Calculations on the Hᵢ defect in perovskite lanthanum rhodate with r²SCAN with HSE06 band edges yield a number of singly occupied orbitals in the +1 charge state of 0.00, a number of singly occupied orbitals in the 0 charge state of 1 and a number of singly occupied orbitals in the -1 charge state of 0.00.
Calculations on the Li_Sr defect in strontium indium sulfide [No. 70] (site 8b, x/a = 0.12, y/b = 0.12, z/c = 0.62) with r²SCAN+rVV10 with HSE06 band edges (remark: further charges may be stable) yield a number of singly occupied orbitals in the 0 charge state of 1 and a number of singly occupied orbitals in the -1 charge state of 0.00.
Calculations on the V_O defect in Mg₃Al₁₄O₂₄ (magnesium aluminum oxide) [No. 8] (Wyckoff site 2a, x = 0.27, y = 0, z = 0.63) with r²SCAN with HSE06 band edges (remark: further charges may be stable) yield a number of singly occupied orbitals in the +2 charge state of 0.00, a number of singly occupied orbitals in the +1 charge state of 1 and a number of singly occupied orbitals in the 0 charge state of 0.00.
With r²SCAN with HSE06 band edges, we obtain for S vacancy in CuZn2AlS4 [I-42m] a number of singly occupied orbitals in the +2 charge state of 0.00, a number of singly occupied orbitals in the 0 charge state of 0.00, a number of singly occupied orbitals in the -1 charge state of 1 and a number of singly occupied orbitals in the -2 charge state of 0.00.
Calculations on the Reᵢ defect in LiBa₂ReN₄ (lithium barium rhenium nitride) [No. 11] with r²SCAN with HSE06 band edges yield a number of singly occupied orbitals in the +4 charge state of 1, a number of singly occupied orbitals in the +3 charge state of 2, a number of singly occupied orbitals in the +2 charge state of 1 and a number of singly occupied orbitals in the 0 charge state of 1.
With r²SCAN with HSE06 band edges, we obtain for the F_O defect in Bi₆MgO₈(SO₄)₂ [No. 5] (site 2b, x/a = 0, y/b = 0.28, z/c = 0.5) a number of singly occupied orbitals in the +1 charge state of 0.00, a number of singly occupied orbitals in the 0 charge state of 1 and a number of singly occupied orbitals in the -1 charge state of 0.00.
Calculations on the Ni_Ge defect in ordered Sn₀.₅Ge₀.₅Te [No. 160] with r²SCAN+rVV10 with HSE06 band edges yield a number of singly occupied orbitals in the 0 charge state of 2 and a number of singly occupied orbitals in the -2 charge state of 0.00.
With r²SCAN+rVV10 with HSE06 band edges, we obtain for the V_O defect in anti-Ruddlesden–Popper Ca₄Bi₂O (remark: further charges may be stable) a number of singly occupied orbitals in the +1 charge state of 1 and a number of singly occupied orbitals in the 0 charge state of 0.00.
With r²SCAN with HSE06 band edges, we obtain for Zr vacancy in ZrSi2O6 [C2/c] (remark: further charges may be stable) a number of singly occupied orbitals in the -4 charge state of 0.00.
Calculations on interstitial As in chalcopyrite ZnSiAs2 [I-42d] with r²SCAN with HSE06 band edges yield a number of singly occupied orbitals in the +1 charge state of 0.00, a number of singly occupied orbitals in the 0 charge state of 1 and a number of singly occupied orbitals in the -1 charge state of 0.00.
Calculations on the V_Se defect in ordered BaSe₀.₂₅S₀.₇₅ [No. 65] with r²SCAN+rVV10 with HSE06 band edges (remark: further charges may be stable) yield a number of singly occupied orbitals in the +2 charge state of 0.00, a number of singly occupied orbitals in the +1 charge state of 1 and a number of singly occupied orbitals in the 0 charge state of 0.00.
With r²SCAN with HSE06 band edges, we obtain for the F_O defect in scheelite yttrium niobate a number of singly occupied orbitals in the +1 charge state of 0.00, a number of singly occupied orbitals in the 0 charge state of 1 and a number of singly occupied orbitals in the -1 charge state of 0.00.
With r²SCAN with HSE06 band edges, we obtain for the Pt_Sn defect in cassiterite (tin dioxide) a number of singly occupied orbitals in the +2 charge state of 0.00, a number of singly occupied orbitals in the +1 charge state of 1 and a number of singly occupied orbitals in the 0 charge state of 0.00.
Calculations on Ca vacancy in Ca4LaO(BO3)3 [Cm] (site 4b at 0.13 0.32 0.34) with r²SCAN with HSE06 band edges (remark: further charges may be stable) yield a number of singly occupied orbitals in the -1 charge state of 1 and a number of singly occupied orbitals in the -2 charge state of 0.00.
Calculations on interstitial O in InAlO3 [P63/mmc] with r²SCAN with HSE06 band edges (remark: further charges may be stable) yield a number of singly occupied orbitals in the 0 charge state of 0.00, a number of singly occupied orbitals in the -1 charge state of 1 and a number of singly occupied orbitals in the -2 charge state of 0.00.
Calculations on O vacancy in CaCu2O4 [I41/a] with r²SCAN with HSE06 band edges (remark: further charges may be stable) yield a number of singly occupied orbitals in the +2 charge state of 0.00, a number of singly occupied orbitals in the +1 charge state of 1 and a number of singly occupied orbitals in the 0 charge state of 0.00.